crystal & space group & case & method & remark & result \\
\hline
GaAs (gallium(III) arsenide) & F4̄3m & Ni substituting for Ga at the As-core vacancy-type Frank partial dislocation, (111) stacking fault bounded by a 1/3⟨111⟩ partial running along ⟨110⟩, minimum-energy core found, linear defect density 1 per 16.0 Å & r2SCAN meta-GGA & this method missed its lab check in Si & segregation energy to the dislocation for charge state 0, sign chosen so that positive means attraction 0.80 eV \\
SiC (carborundum) & F4̄3m & nitrogen on the silicon site at the undissociated screw dislocation, Burgers vector 1/2⟨110⟩, line along ⟨110⟩, core structure: glide set, reconstructed with a double period, one defect per 12.3 Å of line & r2SCAN meta-GGA & this method missed its lab check in Si; the core shifts or is rebuilt, so it depends on the defects' spacing & segregation energy to the dislocation for charge state +1, sign chosen so that positive means attraction 2.88 eV; segregation energy to the dislocation for charge state 0, sign chosen so that positive means attraction 3.02 eV \\
Si & Fd-3m & interstitial Be at the 90° Shockley partial, Burgers vector 1/6⟨112⟩, line along ⟨110⟩, glide plane (111), core structure: glide set, with the double-period reconstruction, one defect per 15.4 Å of line & HSE06 on r2SCAN geometries & the same calculation in r2SCAN missed its lab check & dislocation binding energy with the Fermi level at the middle of the band gap, positive if attractive, defect charge +1 in the bulk and 0 at the dislocation core 0.67 eV; segregation energy to the dislocation for charge state +2, sign chosen so that positive means attraction 0.56 eV; segregation energy to the dislocation for charge state +1, sign chosen so that positive means attraction 0.49 eV; segregation energy to the dislocation for charge state 0, sign chosen so that positive means attraction 0.98 eV \\
GaN (gallium(III) nitride) & P6₃mc & S_N at a perfect a-type screw dislocation in the basal plane, Burgers vector 1/3⟨11-20⟩, line along ⟨11-20⟩, core structure: shuffle set, in the middle of a six-membered ring, one defect per 12.7 Å of line & r2SCAN meta-GGA & this method missed its lab check in Si & segregation energy to the dislocation for charge state +1, sign chosen so that positive means attraction 0.93 eV \\
InP (indium(III) phosphide) & F4̄3m & C_In substitutional defect at a 90° Shockley partial with P core, Burgers vector 1/6⟨112⟩, line along ⟨110⟩, glide plane (111), core structure: glide set, with the double-period reconstruction, one defect per 16.7 Å of line & r2SCAN meta-GGA & this method missed its lab check in Si & E_b to the dislocation (E_b > 0 attractive), E_F − E_VBM = 0.49 eV 0.92 eV; E_b to the dislocation (E_b > 0 attractive), E_F − E_VBM = 1.03 eV 1.67 eV \\